First-principles data

SCAN gives indium carbide (InC) [Fm3̄m, cubic] a density of states N(E) averaged over approximately EF ± 0.2 eV of 0.503 states/eV per atom and a mean Fermi velocity ⟨vF⟩ of 8.092 10⁵ m/s.

DFT-PBE predicts that magnesium vanadium iron silicide (Mg₃V₉FeSi₅) [P6̄2m, hexagonal] has a net magnetization of 0.13 μ_B/atom.